Calculated properties

Crystal; Space group; Functional; Result
Fe8CoNi3; C2/m; PBEsol; "average bond length from Co to its 8 closest atoms 2.433 Å; average bond length from Ni to its 8 closest atoms 2.440 Å"
Sc6CoPtCu4 intermetallic; C2/m, No. 12; PBEsol; "average bond length from Co to its 8 closest atoms 2.746 Å; average bond length from Pt to its 8 closest atoms 2.767 Å"
Mn3CoRu5Bi3 intermetallic; Imm2, No. 44; r2SCAN; average bond length from Co to its 8 closest atoms 2.706 Å